Q: What does HSE06 hybrid DFT give for a P dopant on a Se site (P_Se) (site 1 of 2) in ordered MoSe0.5Te1.5 (space group P1) (1 in 4)?
A: The calculated widest band gap in the vicinity of the Fermi level is 0.352 eV and the calculated E_LUMO − E_HOMO is 0.000 eV.

Task: estimate the HSE06 hybrid DFT result for the (001) facet of CoNi2 (space group Immm) (7.3 Å film) (remark: doubtful: the cells may be in different spin or electronic states, so their differences needn't come from the stated change).
Answer: work function 4.1 eV

Q: What does r2SCAN meta-GGA give for Cs2CdSnCl6 (space group Fm-3m)?
A: The unit-cell edge length a is 10.83 angstrom.

Task: estimate the DFT (PBEsol) result for the (10-10) facet of MnCoGe (space group P-62m) (5.3 Å film).
Answer: mean nearest-neighbor separation 2.349 angstrom, z_max − z_min of the slab's atomic positions 3.861 angstrom and smallest interatomic separation 2.279 angstrom

Q: What does r2SCAN meta-GGA give for Mg6Se2STe3 (space group P31m)?
A: The m_e* is 0.24 m_0.

Task: estimate the r2SCAN+rVV10 result for an isolated sheet of CaTlTeI (space group R3m) (1 layer).
Answer: ΔH_f -1.3 eV per atom

Task: estimate the HSE06 hybrid DFT result for TiRhZn (space group P-3m1).
Answer: calculated band gap 0.0 eV

Task: estimate the HSE06 hybrid DFT result for Al4HfZr2C6 (space group R-3m).
Answer: calculated band gap 0.0 eV